First-principles data

BEEF-vdW on rescaled rev-vdW-DF2 geometries predicts that O in place of one Si atom in the top plane of the Si-terminated MnP-type RhSi(011) surface (axes b < a < c, O relaxes off the site) (remark: the same calculation in rev-vdW-DF2 missed its lab check on pure metals) has a ΔE for host + H$_{2}$O(g) → host with O replacing one Si + H$_{2}$(g) + Si(s) of 2.11 eV and a segregation energy E$_{seg}$ with respect to the same type of site at a depth of 4.2 Å (negative if this site is favoured) of -1.61 eV.

PBE0-D3(BJ) on r²SCAN+rVV10 geometries gives the reaction Al-O + HF → Al-F + H-O of one molecule with one Al-O bond in a-Al$_{2}$O$_{3}$ (single reaction site picked for a low TS: breaking bond 1.88 Å, first shell of attacked Al 5 O, first shell of leaving O 3 Al, angles to the bond at leaving atom 94° and 131°) (remark: not checked against measurements; a learned potential made the glass; other bonds change too; the search is unsure in glasses with a metal) an energy of the pre-reaction complex relative to the gas-phase molecule and the bare glass of -0.46 eV.

PBE0-D3(BJ)//ωB97X-D3(BJ) predicts that the gas-phase dissociation Hdmpd → (CH3)2CCHC(CH2)2 + H (parent molecule: 2,4-dimethyl-1,3-pentadiene) (remark: not checked against measurements) has a BDE at 0 K of 3.60 eV.

DD-r²SCAN + one-dimensional multiphonon theory with HSE06 coupling predicts that an O substitutional on C (O$_{\mathrm{C}}$) in 4H-silicon carbide (C k-site, spin moment 1 μB at q = +1, 0 μB at q = 0, not the ground-state structure at q = +1 but a metastable one) (remark: such values missed their lab check badly, and real capture can be far faster) has a direct multiphonon hole capture cross-section at room temperature, charge state 0 of 1.4e-17 cm².

HSE06 (partly with r²SCAN force constants) + T-matrix and Boltzmann transport gives Si at an interstitial site (Si$_{\mathrm{i}}$) in carbon (No. 227) (net charge -1, 1 unpaired e⁻, 1E20 defects/cc, temperature 300 K, relaxation-time approx., free-carrier scattering omitted) (remark: the same calculation in r2SCAN missed its lab check on dopants that give free carriers; leaves out scattering by the defect's spin or reorientation; from a small supercell, whose images affect the defect strongly) a frequency up to which the spectral thermal conductivity integrates to 50% of κ$_{lat}$ of 4.8 THz and a phonon mean free path ℓ at which the normalised accumulated κ is 50% of 2100 nm.

r2SCAN gives boron-doped wurtzite AlN (2.08% of cation sites) (fully relaxed, one Al$_{47}$BN$_{48}$ SQS, uniform switching through the layered hexagonal (P6_3/mmc) structure) (remark: not checked against measurements) a barrier height for polarization switching of 247.5 meV per formula unit and an energy of the polarization-reversed state with respect to the starting state, for a fixed dopant arrangement of 0.0 meV per formula unit.

PBE0-D3(BJ)//ωB97X-D3(BJ) predicts that the gas-phase dissociative electron attachment e⁻ + C6H5F → Ph⁻ + F (parent molecule: fluorobenzene) (remark: not checked against measurements) has a thermochemical threshold E$_{th}$(0 K) of 4.45 eV.

rev-vdW-DF2 gives F loss from SiHF* to give SiH* and F* on the Si-terminated (111) facet of C54-type TiSi$_{2}$ already carrying 17.6 Si adatoms per nm² (simulation cell of 1.36 nm² in the surface plane) (remark: this method missed its lab check on clean surfaces' barriers; the layer has a lower arrangement that the search missed; the surface itself rearranges; the layer rearranges into a lower form than its reference; the search may have missed a lower arrangement of the layer) a transition-state destabilisation relative to the clean surface, both energies referenced to the gas (positive = less stable) of -0.02 eV.

r2SCAN gives an O atom (bonded to 1 In, 1 Ga and 1 Zn; 3.85 Å from the defect) at interstitial H (charge +1; as a hydroxyl; nearest metals Ga at 2.4 Å, Zn at 2.7 Å, Zn at 2.8 Å, Zn at 2.9 Å and Ga at 3.0 Å) in amorphous InGaZnO_x (In/Ga/Zn molar ratio 3/1/1) (remark: such values missed their lab check; a learned potential made the glass) a ¹⁷O quadrupolar coupling constant C_Q of 3.63 MHz and an asymmetry parameter of the nuclear quadrupole interaction of 0.61.

DD-PBE0 on r²SCAN+rVV10 geometries gives Y-doped anatase TiO$_{2}$ with 2 Y substituting for Ti and 1 oxygen vacancy per 8 formula units (most stable of the configurations tested, unstressed, P1 space group) (remark: not checked against measurements; the anatase cell is probably only metastable; the anatase cell is partly reconstructed) a calculated energy band gap of 4.66 eV.

HSE06 gives P at an interstitial site (P$_{\mathrm{i}}$) in rhombohedral antimony tritelluride a nearest-neighbour distance d$_{NN}$ of P (neighbour: Te), charge -1 of 2.41 Å.

HSE06 predicts that near-interface V_N, Si$_{3}$N$_{4}$ on the polar faces of GaN (6.0 Å into the GaN from interface 2, the N face, (000-1), of GaN against Si3N4, total charge +1, reaction: the N vacancy + H2 → 2 H on its cations) (remark: one path at one site in one model; the H2 is bound to the site; the start is hardly a minimum; not checked against measurements) has an activation barrier in the forward direction of 0.03 eV and a ΔE = E$_{final}$ − E$_{initial}$ of -1.83 eV.